Simulation summary

With r2SCAN, we obtain for a (100)-oriented CoAsTe surface in P213, no. 198 (no spin) an ionisation energy of 4.89 eV.

Calculations on a (111)-oriented Rb2Pt surface in Fm-3m, no. 225 with r2SCAN yield an ionisation energy of 2.61 eV.

Calculations on a (100)-oriented BaPt surface in Fm-3m, no. 225 with r2SCAN yield an ionisation energy of 4.03 eV.

With r2SCAN, we obtain for a (010)-oriented LuBO3 surface in C2/c, no. 15 an ionisation energy of 6.44 eV.

Calculations on a (130)-oriented Cs3Fe2AuAl2H12 surface in P-1, no. 2 (no spin) with r2SCAN+rVV10 yield an ionisation energy of 4.08 eV.

With r2SCAN+rVV10, we obtain for a (102)-oriented HgZn3Te4 surface in I-42m, no. 121 an ionisation energy of 5.33 eV.

With r2SCAN+rVV10, we obtain for a (0001)-oriented Ca2GeSe3 surface in P-3m1, no. 164 an ionisation energy of 5.28 eV.

With r2SCAN, we obtain for a (010)-oriented SnGe7B24 surface in Cm, no. 8 an ionisation energy of 4.93 eV.

Calculations on a (001)-oriented YInTe3 surface in Fddd, no. 70 with r2SCAN yield an ionisation energy of 5.45 eV.

Calculations on a (130)-oriented CsSrI3 surface in Cmcm, no. 63 with r2SCAN yield an ionisation energy of 5.82 eV.

Calculations on a (001)-oriented GeSeS surface in Pmmn, no. 59 with r2SCAN+D4 yield an ionisation energy of 5.25 eV.

With r2SCAN+rVV10, we obtain for the (112) surface of NaLi3Ag2Sb2 in P-4m2 an ionisation energy of 3.47 eV.

With r2SCAN, we obtain for a (110)-oriented Tl2Sb2O(PO4)2 surface in P-1, no. 2 an ionisation energy of 5.67 eV.

With r2SCAN, we obtain for the (10-17) surface of Bi2TeF4 in R-3m an ionisation energy of 5.40 eV.

Calculations on a (0001)-oriented BiSiSe3 surface in R-3, no. 148 with r2SCAN+rVV10 yield an ionisation energy of 5.75 eV.

With r2SCAN, we obtain for a (110)-oriented Ba4MgSb3O12 surface in Im-3m, no. 229 an ionisation energy of 3.95 eV.

With r2SCAN+rVV10, we obtain for a (310)-oriented YCoWO6 surface in Pna21, no. 33 (no spin) an ionisation energy of 5.86 eV.

With r2SCAN, we obtain for the (110) surface of Sc3TaO7 in C2/m an ionisation energy of 6.44 eV.

With r2SCAN, we obtain for a (100)-oriented Zn2BiSb3 surface in P21/c, no. 14 an ionisation energy of 4.15 eV.

Calculations on the (10-10) surface of Y3CuSnS7 in P63 with r2SCAN yield an ionisation energy of 5.80 eV.

With r2SCAN, we obtain for a (10-11)-oriented BaRu2O6 surface in P-31m, no. 162 an ionisation energy of 5.39 eV.

With r2SCAN, we obtain for the (100) surface of Cs2ZrTe3 in P21/c an ionisation energy of 1.92 eV.

With r2SCAN, we obtain for the (011) surface of MgAlIrS4 in Imma an ionisation energy of 4.24 eV.

With r2SCAN, we obtain for a (01-12)-oriented CoCrO3 surface in R-3, no. 148 an ionisation energy of 5.32 eV.